DFT results

When the Pt_i defect in 4H-carborundum (4H, charge state +1, S = 1/2, approximately C1 symmetry) is calculated with DD-PBE0 on HSE06 geometries, the net spin on all the C atoms is 0.71 electrons, the net spin on all the Pt atoms is 0.15 electrons and the net spin on all the Si atoms is 0.14 electrons.